Within CCSD(T)//ωB97X-D3(BJ), the gas-phase ion-pair formation e⁻ + PHF2 → PF2⁺ + H⁻ + e⁻ (remark: not checked against measurements) is found to have a 0 K thermochemical limit for the reaction of 11.28 eV.